Simulation summary

According to r2SCAN with half a core hole, an O atom (neighbours Ga at 1.90 Å (which has 4 O), Ga at 1.99 Å (5 O), In at 2.14 Å (6 O), In at 2.60 Å (5 O); 2.51 Å from the defect) at an O vacancy (charge 0; the missing O was bonded to 1 In and 2 Ga; nearest metals Ga at 1.3 Å, In at 1.9 Å, Ga at 2.0 Å, Zn at 3.3 Å and Ga at 3.4 Å) in amorphous In-Ga-Zn oxide (In:Ga:Zn = 1:4:1) (1 eV broadening, energy scale calibrated to ZnO's measured peak) (remark: not checked against measurements; a learned potential made the glass) has a peak cross-section of the O K-edge absorption (1st of 3 peaks) of 1.27 Mb, a peak cross-section of the O K-edge absorption (2nd of 3 peaks) of 0.68 Mb and a peak cross-section of the O K-edge absorption (3rd of 3 peaks) of 0.80 Mb.

According to transition-state theory on r2SCAN+rVV10, the reaction Zn-O + H2O → Zn-OH + H-O of one molecule with one Zn-O bond in ZnSnO3 (amorphous) (a single bond of length 2.01 Å selected for low TS energy, target Zn bound to 4 O, departing O bound to 2 Sn plus 1 Zn at 98° and 132° from the bond) (remark: not checked against measurements; a learned potential made the glass; other bonds change too; may be several orders of magnitude too high; the search is unsure in glasses with a metal; no tunnelling or back reaction) has a log10 of the rate constant in s⁻¹ (once the molecule is beside the bond, 25 °C) of 5.0.

According to r2SCAN meta-GGA, N1 Nb1 (Fm-3m) (under [110] uniaxial compressive stress) (remark: in r2SCAN the structure is unstable, or nearly so, even before it's strained) has a shortest Nb-N distance (among the unstrained crystal's neighbours, at the highest stress) of 2.2 Å and a longest Nb-N distance (among the unstrained crystal's neighbours, at the highest stress) of 2.20 Å.

According to r2SCAN meta-GGA, the Ru_Mo–Ru_Mo defect pair in Mo (Im-3m) (separated by 2.95 Å, their lattice sites by 3.15 Å, 4 host atoms adjacent to both, 108-site supercell) has a change in the relaxation volume on pairing of 0.2 Å³, a largest displacement of a host atom of 0.05 Å, a Bader charge of Ru of -0.79 e, a shortest Ru-Mo distance of 2.71 Å and a displacement of Ru off the lattice site of 0.10 Å.

At the RPBE on r2SCAN geometries level, vacancy-mediated migration of Rh in Ru1 Si1 (Pm-3m) (occupying the Si lattice site, associated with a missing Si atom) (remark: not checked against measurements; an upper bound; activation energies built on it missed their lab check) shows a migration barrier (in all three dimensions) of 1.93 eV and a top of the highest hop in which the guest moves (above the lowest guest-vacancy pair) of 1.69 eV.

At the HSE06 hybrid DFT level, As on Ga's site with added H near the interface of Al2O3 on cation-terminated In0.5Ga0.5As(001) (0.6 Å into the In0.5Ga0.5As from interface 1, the upper cation-terminated (001) face of In0.5Ga0.5As against Al2O3) (remark: one site in one model; the passivant doesn't stay bonded at the defect; this method missed its lab check) shows an isotropic As-75 hyperfine coupling of the atom with the most spin (charge state +2) of 123.3 MHz.

According to PBEsol ΔSCF on r2SCAN+rVV10 geometries, a C atom (bonded to 3 H and C) of intact adsorbed HNEtMe on clean TiN(100) surface (adsorption density 0.86 nm⁻²) (remark: not checked against measurements; the hole is probably overscreened in this small cell) has a core-level C 1s binding-energy shift (relative to C bonded to 3 H and C in gaseous HNEtMe, after adding the adsorbate-free surface's work function) of -1.48 eV.

According to r2SCAN meta-GGA, a Ga atom (neighbours O at 1.78, 1.83, 1.87 and 1.91 Å; nearest metal Ga at 3.12 Å; 2.39 Å from the defect) at interstitial H (charge +1; as a hydroxyl; nearest metals Ga at 2.4 Å, Ga at 2.5 Å, Ga at 2.5 Å, Zn at 3.0 Å and Ga at 3.1 Å) in gallium zinc oxide (amorphous, 5 Ga per 1 Zn) (remark: not checked against measurements; a learned potential made the glass; without the cell's charged background, about 0.2 eV higher per unit of positive charge; with the core hole its sign may differ) has an initial-state Ga 1s binding-energy shift (relative to its element's mean in the defect-free film) of 0.26 eV and an initial-state Ga 1s binding-energy shift (relative to the same atom without the defect) of 0.54 eV.

According to harmonic transition-state theory on RPBE//rev-vdW-DF2, the reaction Al(CH3CH(CH2)CH3)(hfac)* → Al(CH3CH(CH2)CH3)* + hfac* on Al/Cu-terminated η2-CuAl(001) (axes b < c < a) (hfac: hexafluoroacetylacetonate) (remark: a lower path, on which other bonds change too, may exist; further bonds break past the saddle) has a log10 of the forward rate constant in s⁻¹ (200 °C) of -3.1, a log10 of the forward rate constant in s⁻¹ (300 °C) of -0.1, a log10 of the forward rate constant in s⁻¹ (400 °C) of 2.0 and a log10 of the backward rate constant in s⁻¹ (300 °C, per site at unit coverages) of 6.0.

At the r2SCAN+rVV10 level, the band of the Hf-O stretch of OH bonded to Hf (one mode per cell) at the reacting site after the step O-H* + O-Hf(OH)3* → (O)2Hf(OH)2* + H2O (earlier: HfCl4 binds at O-H and loses Cl as HCl, then H2O replaces the grafted group's Cl with OH, releasing HCl (three times)) on hydroxylated α-Al2O3(0001), with 15.3 bridging OH per nm² (1.4 nm² cell) (remark: such values missed their lab check in r2SCAN+rVV10; the product may have lower forms) shows a harmonic wavenumber of 620 cm-1 and a harmonic wavenumber with D in place of H of 608 cm-1.

According to harmonic transition-state theory on optB88-vdW//rev-vdW-DF2, the reaction CH2CHNCH2* → CH2CHNCH* + H* on Al-terminated NiAl(100) (remark: the same calculation in rev-vdW-DF2 missed its lab check on barriers) has a log10 of the forward rate constant in s⁻¹ (200 °C) of 4.4, a log10 of the forward rate constant in s⁻¹ (300 °C) of 5.9, a log10 of the forward rate constant in s⁻¹ (400 °C) of 7.0, a log10 of the backward rate constant in s⁻¹ (300 °C, per site at unit coverages) of 7.3 and a log10 of the reaction probability per collision from the gas (300 °C) of 0.0.

At the GGA-PBEsol level, the band of the O-H stretch of OH bonded to Hf (one mode per cell) at the reacting site after the step O-H* + O-Hf(OH)3* → (O)2Hf(OH)2* + H2O (earlier: HfCl4 binds at O-H and loses Cl as HCl, then H2O replaces the grafted group's Cl with OH, releasing HCl (three times)) on hydroxylated monoclinic HfO2(-111), with 2.3 terminal OH and 2.3 bridging OH per nm² (1.3 nm² cell) (remark: not checked against measurements; the product may have lower forms) shows an infrared intensity (per cell, field normal to the surface) of 96 km/mol.

At the r2SCAN meta-GGA level, an In atom (bonded to 5 O at 2.11 to 2.15 Å) in amorphous 3:2:1 indium-gallium-zinc oxide (pristine, quenched model 3) (remark: such values missed their lab check, which had only other elements; a learned potential made the glass) shows a quadrupole coupling C_Q of ¹¹⁵In of -158 MHz and a field-gradient asymmetry η of 0.79.

According to BEEF-vdW on rescaled rev-vdW-DF2 geometries, Zr in place of one Mo atom 4.6 Å below the Mo/Si-terminated tetragonal MoSi2(110) surface (remark: the same calculation in rev-vdW-DF2 missed its lab check on pure metals) has a substitution energy (Zr taken from solid Zr, Mo returned to solid Mo) of 1.07 eV.

According to rev-vdW-DF2//r2SCAN+rVV10, the reaction Mg(C5H5)2(g) → MgC5H5* + C5H5* (dissociative adsorption; MgC5H5 goes to the Ga atom and C5H5 to the P atom) at two top atoms that face each other across a trough (bare Ga and bare P) on clean (110) surface of GaP (1.25 nm² surface cell) (remark: not checked against measurements) has an adsorption energy before reaction (negative if bound) of -0.95 eV and a reaction energy (from the separated reactants to the product) of -0.15 eV.

At the DFT-LDA level, wz-ZnS with a cation-site Ca concentration of 41.7% (stress-free, Zn28Ca20S48 SQS supercell, one configuration) (remark: not checked against measurements) shows a static permittivity perpendicular to c (at fixed strain) of 9.57, a static permittivity along c (at fixed strain) of 12.08, an optical permittivity perpendicular to c of 5.39 and an optical permittivity along c of 5.58.

According to rev-vdW-DF2, atomic Br on tetragonal-phase WSi2(112), Si termination, precovered by 6.4 Br per nm² (surface cell area 1.24 nm²) (remark: the surface itself rearranges; the layer rearranges into a higher form than its reference, and a lower one may exist; the layer has a lower arrangement that the search missed) has a net Bader charge on the adsorbate of -0.60 e, a work function change on adsorption of -0.12 eV and a highest harmonic wavenumber of the adsorbate of 206 cm-1.

At the LAK on r2SCAN+rVV10 geometries level, hexagonal 2H-MoS2 (P63/mmc) with Mo sites 4.17% occupied by Zr (7.7×10²⁰ dopants/cm³) (bulk layered structure, periodically repeated neutral impurities, r2SCAN+rVV10 lattice of the pure host, spin-orbit coupling not included) (remark: not checked against measurements; its carriers just fill a band of the ordered array, and might be free in a random alloy) shows a theoretical change in the band gap on doping (between the host-like band edges) of -0.088 eV.

At the PBEsol + Kubo-Greenwood level, randomly placed F atoms on Cu sites in Cu (Fm-3m) (2.9 per 100 lattice sites, atoms at rest, averaged over directions) (remark: many defects may have changed form on relaxing) shows a residual resistivity of 11.4 μΩ cm and a residual resistivity per defect concentration of 4.0 μΩ cm per % of sites.

At the optB88-vdW//rev-vdW-DF2 level, NH2 adsorbed on the Ir(211) surface with 1.6 preadsorbed Cp ligands per nm² (surface cell area 1.82 nm²) (remark: the same calculation in rev-vdW-DF2 missed its lab check on clean surfaces) shows a formation energy (against NH3(g) and H2(g)) of -1.10 eV.

At the PW6B95-D3(BJ)//ωB97X-D3(BJ) level, SiH2I2(g) + Si(CH3)3(N(CH3)2)(g) → SiH2IN(CH3)2(g) + SiI(CH3)3(g) (remark: not checked against measurements) shows a reaction enthalpy at 298 K of -34.6 kJ/mol.

According to transition-state theory with Eckart tunneling on PBE0-D3(BJ)//ωB97X-D3(BJ), the gas-phase ligand exchange Ta(N(CH3)2)5 + AlH(CH3)2 → TaH(N(CH3)2)4 + Al(N(CH3)2)(CH3)2 (remark: not checked against measurements; in ωB97M-V at 300 °C it's limited by collisions, so only an upper bound; overstated, as the saddle lies below the reactants) has a log10 of the rate constant in cm³ molecule⁻¹ s⁻¹ (100 °C, high-pressure limit) of -9.5, a log10 of the rate constant in cm³ molecule⁻¹ s⁻¹ (200 °C, high-pressure limit) of -9.5, a log10 of the rate constant in cm³ molecule⁻¹ s⁻¹ (300 °C, high-pressure limit) of -9.4 and a log10 of the rate constant in cm³ molecule⁻¹ s⁻¹ (400 °C, high-pressure limit) of -9.4.

According to r2SCAN on HSE06 geometries, N incorporated on the O sublattice paired with Mg incorporated on the Hf sublattice (N_O–Mg_Hf) in ordered Hf0.5Zr0.5O2 (Pc) (polar orthorhombic phase, Hf and Zr in alternate (001) planes, charge +2, spin 1/2, on the O site with 2 Hf and 1 Zr at a mean 2.11 Å, about C1 symmetry, nucleus: O with 1 N at 1.34 Å, 1 Mg at 2.09 Å, 1 Zr at 2.39 Å and 1 Hf at 2.89 Å, 1.34 Å from the atom with the most spin) (remark: in a test radical the isotropic part was over 25% off the all-electron value) has an isotropic ¹⁷O hyperfine coupling a of -31.2 MHz and an axial ¹⁷O hyperfine coupling b (A∥ = a + 2b) of -36.0 MHz.

At the HSE06 hybrid DFT level, a C vacancy paired with Sc incorporated on the Si sublattice (V_C–Sc_Si) in 4H-SiC (hk configuration, C(h) and Si(k) sites, total magnetic moment 1 μ_B for q = 0 and 0 μ_B for q = -1) (remark: the spin is unsure; such values missed their lab check) shows an emission width at 0 K (electron capture at charge 0) of 0.36 eV and an emission width at 0 K (hole capture at charge -1) of 0.39 eV.